Compound  Symmetry  System  Theory  Workfunction [eV]
(100) tetragonal BaPt$_{2}$Zn$_{2}$ surface  I4/mmm  10.8 Å film  r2SCAN  3.36
(101) tetragonal La$_{2}$Sb surface  P4/nmm  8.2 Å film  HSE03  2.33